Calculated properties

- hexagonal chromium(II) sulfide (P6₃/mmc, no. 194): r2SCAN+rVV10 (remark: not the ground state) density of states within about 0.2 eV of the Fermi level 0.420 states/eV per atom, spin polarisation near the Fermi level 70.56 %, largest spin moment on one atom 3.814 μB; vs measured: CrS (monoclinic, C2/c): ordered moment 3.4 μB (for Cr, neutron diffraction)
- orthorhombic cuprous oxide (Imma, no. 74): DFT-r2SCAN lattice constant a 6.620 Å, lattice constant b 7.477 Å, lattice constant c 3.151 Å, density 6.094 g/cm³, mean distance to the nearest neighbour 1.863 Å, shortest distance from O to its first shell of neighbours 1.859 Å; vs measured: Cu2O (phase not stated): density 6 g/cm³ (cubic crystals)
- TaNO (C2/m), -0.8% biaxial strain in the (100) plane: DFT-r2SCAN (remark: doubtful) hole mass (harmonic mean over directions) 1.117 m_e
- CdI2-type nickel dioxide, applied [112̄0]–[11̄00] shear of +1.12%: rev-vdW-DF2 (remark: doubtful) hole mass (harmonic mean over directions) 3.290 m_e
- rhombohedral Ga₂Mg₃O₆ (R3m, no. 160): G0W0+BSE refractive index at 589 nm with excitons 1.787
- InMnAu2 (Fm-3m): DFT-PBEsol net moment 0.99 μB/atom
- tetragonal HfRu₃Ti (P4mm, no. 99): PET-OMat-S (machine-learned potential) energy of formation -0.18 eV/atom
- ScAl2Ga2N5 (I-4m2): DFT-HSE06 volume 11.5 Å³/atom
- orthorhombic CPtSiSn (Pmm2, no. 25): DFT-r2SCAN density of states within about 0.2 eV of the Fermi level 0.291 states/eV per atom
- SnPtS4 (P-4m2), +1% uniaxial strain along [001]: DFT-HSE06 theoretical smallest direct gap 2.497 eV, energy relative to the unstrained cell 0.705 meV/atom, uniaxial stress, positive in tension 0.655 GPa
- rhombohedral As₂CdS₄ (R3̄m, no. 166): r2SCAN+D3(BJ) energy of formation -0.29 eV/atom
- monoclinic Al₂CLa₂Mn₂ (C2/m, no. 12): MS0 net moment 0.84 μB/atom
- monoclinic C₂N₄O₄S₃ (C2/c, no. 15): HSE06+D3 theoretical band gap 2.80 eV
- hexagonal arsenic monosulfide (P6₃/mmc, no. 194), 4.5 GPa: DFT-r2SCAN (remark: doubtful) mean Fermi velocity 9.853 10⁵ m/s
- rhombohedral In₃Mg₂MnS₈ (R3̄m, no. 166): DFT-PBEsol reflectance at 589 nm 24.19 %, refractive index at 589 nm 2.819, extinction coefficient at 589 nm 0.537, refractive index at 193 nm 2.095, extinction coefficient at 193 nm 1.900
- NbMoCo (P2/m): RPA@r2SCAN (remark: doubtful: it includes the strain energy of another functional's geometry) energy relative to the I4mm order 62.99 meV/atom